Computed values

Co2 Fe1 V1 (space group P4/mmm) by r2SCAN meta-GGA → plasma frequency 4.78 eV, rms Fermi velocity 3.61 ×10⁵ m/s, resistivity times mean free path 8.99 ×10⁻¹⁶ Ω m², lowest plasma frequency 4.21 eV, highest plasma frequency 5.05 eV, resistivity times mean free path along best axis 7.87 ×10⁻¹⁶ Ω m²
Ba2 Ge1 Si3 Zn4 (space group P$\bar{4}$m2) by r2SCAN meta-GGA → plasma frequency 4.69 eV, rms Fermi velocity 8.94 ×10⁵ m/s, resistivity times mean free path 22.1 ×10⁻¹⁶ Ω m², lowest plasma frequency 1.87 eV, highest plasma frequency 5.59 eV, resistivity times mean free path along best axis 16.3 ×10⁻¹⁶ Ω m²
Ca5 Ga2 Mn4 O16 Sr1 (space group Pm) by r2SCAN+U → plasma frequency 2.22 eV, rms Fermi velocity 4.81 ×10⁵ m/s, resistivity times mean free path 50.8 ×10⁻¹⁶ Ω m², lowest plasma frequency 1.18 eV, highest plasma frequency 2.60 eV, resistivity times mean free path along best axis 38.3 ×10⁻¹⁶ Ω m²
C1 P2 Ru2 Sr2 (space group C2/m) by r2SCAN meta-GGA → plasma frequency 3.31 eV, rms Fermi velocity 3.81 ×10⁵ m/s, resistivity times mean free path 19.6 ×10⁻¹⁶ Ω m², lowest plasma frequency 1.95 eV, highest plasma frequency 4.50 eV, resistivity times mean free path along best axis 12.3 ×10⁻¹⁶ Ω m²
Bi3 Sb3 Y10 (space group P$\bar{6}$2m) by r2SCAN+rVV10 → plasma frequency 2.38 eV, rms Fermi velocity 3.16 ×10⁵ m/s, resistivity times mean free path 30.8 ×10⁻¹⁶ Ω m², lowest plasma frequency 1.98 eV, highest plasma frequency 3.03 eV, resistivity times mean free path along best axis 20.7 ×10⁻¹⁶ Ω m²
Al3 Ir1 Pd2 Y3 (space group P$\bar{6}$2m) by r2SCAN meta-GGA → plasma frequency 3.30 eV, rms Fermi velocity 3.93 ×10⁵ m/s, resistivity times mean free path 18.4 ×10⁻¹⁶ Ω m², lowest plasma frequency 2.52 eV, highest plasma frequency 4.48 eV, resistivity times mean free path along best axis 10.3 ×10⁻¹⁶ Ω m²
ZrZn3 (space group Pmmn) by r2SCAN meta-GGA → plasma frequency 4.74 eV, rms Fermi velocity 5.12 ×10⁵ m/s, resistivity times mean free path 11.6 ×10⁻¹⁶ Ω m², lowest plasma frequency 3.73 eV, highest plasma frequency 5.48 eV, resistivity times mean free path along best axis 8.31 ×10⁻¹⁶ Ω m²
Ni1 Ru1 Ti1 Zn1 (space group Pmmm) by r2SCAN meta-GGA → plasma frequency 2.79 eV, rms Fermi velocity 4.44 ×10⁵ m/s, resistivity times mean free path 30.1 ×10⁻¹⁶ Ω m², lowest plasma frequency 2.45 eV, highest plasma frequency 3.34 eV, resistivity times mean free path along best axis 22.1 ×10⁻¹⁶ Ω m²
Au2 Ba1 Mg9 (space group I4$_1$/amd) by r2SCAN meta-GGA → plasma frequency 3.03 eV, rms Fermi velocity 4.17 ×10⁵ m/s, resistivity times mean free path 25.1 ×10⁻¹⁶ Ω m², lowest plasma frequency 2.06 eV, highest plasma frequency 3.41 eV, resistivity times mean free path along best axis 20.3 ×10⁻¹⁶ Ω m²
Ba2 Br2 F1 Te1 (space group Ibam) by r2SCAN+rVV10 → plasma frequency 2.72 eV, rms Fermi velocity 7.52 ×10⁵ m/s, resistivity times mean free path 82.4 ×10⁻¹⁶ Ω m², lowest plasma frequency 0.07 eV, highest plasma frequency 4.70 eV, resistivity times mean free path along best axis 27.7 ×10⁻¹⁶ Ω m²
Ce1 Hf1 Na2 Se4 (space group P2/m) by r2SCAN+rVV10 → plasma frequency 2.23 eV, rms Fermi velocity 3.44 ×10⁵ m/s, resistivity times mean free path 35.6 ×10⁻¹⁶ Ω m², lowest plasma frequency 0.85 eV, highest plasma frequency 3.14 eV, resistivity times mean free path along best axis 20.1 ×10⁻¹⁶ Ω m²
Al3 La1 Rh1 (space group I4mm) by r2SCAN meta-GGA → plasma frequency 4.61 eV, rms Fermi velocity 5.23 ×10⁵ m/s, resistivity times mean free path 12.7 ×10⁻¹⁶ Ω m², lowest plasma frequency 3.66 eV, highest plasma frequency 5.02 eV, resistivity times mean free path along best axis 10.6 ×10⁻¹⁶ Ω m²